Simulation summary

hexagonal BeO [P6₃mc], hexagonal wurtzite, tensile loading parallel to [101̄0], cell otherwise free to deform by DFT (r2SCAN) => shortest Be-O distance (among the unstrained crystal's neighbours, at the highest stress) 1.63 Å, longest Be-O distance (among the unstrained crystal's neighbours, at the highest stress) 1.86 Å